DFT results

[r2SCAN on HSE06 geometries] wurtzite GaN [P63mc], complex formed by a Ca atom occupying a Ga lattice site and a Ca atom occupying a Ga lattice site, charge -1, spin 1/2, about Cs symmetry, nucleus: Ca with 5 N at 2.20 to 2.93 Å, part of the defect, 2.29 Å from the atom with the most spin: ⁴³Ca quadrupolar coupling constant C_Q = -3.95 MHz, ∫(ρ↑ − ρ↓) dV over the atom's Voronoi cell = 0.010 electrons
[DD-PBE0 on HSE06 geometries] monoclinic HfO2 [P21/c], Ca on Hf's site next to Nb on Hf's site, charge 0, spin 1/2, about C1 symmetry, nucleus: Ca with 7 O at 2.21 to 2.40 Å, part of the defect, 2.27 Å from the atom with the most spin (remark: this charge is never the stable one): ⁴³Ca quadrupolar coupling constant C_Q = -1.74 MHz, ∫(ρ↑ − ρ↓) dV over the atom's Voronoi cell = 0.000 electrons
[r2SCAN on HSE06 geometries] α-Al2O3 [R-3c], complex formed by a Ca atom occupying an Al lattice site and an O-site vacancy, charge +2, spin 1/2, about C1 symmetry, nucleus: Ca with 8 O at 2.10 to 2.79 Å, part of the defect, 2.78 Å from the atom with the most spin: ⁴³Ca quadrupolar coupling constant C_Q = -7.05 MHz, ∫(ρ↑ − ρ↓) dV over the atom's Voronoi cell = -0.001 electrons